According to r²SCAN+U shifted to the HSE06 gap, Bi4MnFe3O12 [P1] has a long-wavelength limit of the optical refractive index n∞ of 2.42, an ε_inf of 5.87, an optical constant n at 589 nm of 2.54, a birefringence in the long-wavelength limit of 0.097, a Δn at 589 nm of 0.117 and a threshold energy for direct absorption of 1 per micrometer of 2.82 eV.
At the r²SCAN+U shifted to the HSE06 gap level, Cu2Mn3Ti(PO4)6 [P1] shows a long-wavelength limit of the optical refractive index n∞ of 1.91, an ε_inf of 3.65, an optical constant n at 589 nm of 2.04, a birefringence in the long-wavelength limit of 0.107, a Δn at 589 nm of 0.132 and a threshold energy for direct absorption of 1 per micrometer of 2.25 eV.
At the r²SCAN+rVV10 shifted to the HSE06 gap level, Cs2CuBr2Cl2 [Cmce] shows a long-wavelength limit of the optical refractive index n∞ of 1.83, an ε_inf of 3.35, an optical constant n at 589 nm of 1.95, a birefringence in the long-wavelength limit of 0.074, a Δn at 589 nm of 0.066 and a threshold energy for direct absorption of 1 per micrometer of 2.74 eV.
At the r²SCAN+rVV10 shifted to the HSE06 gap level, Rb2SrPbCl6 [P21/c] shows a long-wavelength limit of the optical refractive index n∞ of 1.72, an ε_inf of 2.97, an optical constant n at 589 nm of 1.76, a birefringence in the long-wavelength limit of 0.008, a Δn at 589 nm of 0.008 and an Abbe number Vd of 31.
According to r²SCAN+U shifted to the HSE06 gap, Sr2YMoO6 [C2/m] has a long-wavelength limit of the optical refractive index n∞ of 2.14, an ε_inf of 4.56, an optical constant n at 589 nm of 2.22, a birefringence in the long-wavelength limit of 0.076, a Δn at 589 nm of 0.078 and a threshold energy for direct absorption of 1 per micrometer of 3.24 eV.
According to r²SCAN+rVV10 shifted to the HSE06 gap, C20H8CoN6S8 [P-1] has a long-wavelength limit of the optical refractive index n∞ of 2.33, an ε_inf of 5.43, an optical constant n at 589 nm of 2.44, a birefringence in the long-wavelength limit of 0.376, a Δn at 589 nm of 1.283 and a threshold energy for direct absorption of 1 per micrometer of 1.24 eV.
At the r²SCAN+rVV10 shifted to the HSE06 gap level, FrPbI2Br [P4/mmm] shows a long-wavelength limit of the optical refractive index n∞ of 2.26, an ε_inf of 5.13, an optical constant n at 589 nm of 2.64, a birefringence in the long-wavelength limit of 0.184, a Δn at 589 nm of 0.346 and a threshold energy for direct absorption of 1 per micrometer of 1.87 eV.
According to r²SCAN+U+rVV10 shifted to the HSE06 gap, FeH2Br5 [P21/m] has a long-wavelength limit of the optical refractive index n∞ of 1.84, an ε_inf of 3.39, an optical constant n at 589 nm of 1.98, a birefringence in the long-wavelength limit of 0.118, a Δn at 589 nm of 0.195 and a threshold energy for direct absorption of 1 per micrometer of 2.62 eV.